Computed values

missing O atom with N added, near the boundary of amorphous HfO2 on amorphous SiO2, in the amorphous HfO2, 0.3 Å away from interface 1 by HISS (remark: one site in one model; one charge is only metastable; the glass itself may hold the carrier; the same calculation in HSE06 missed its lab check) -> transition level above valence band of amorphous HfO2 (+3/+2) -0.19 eV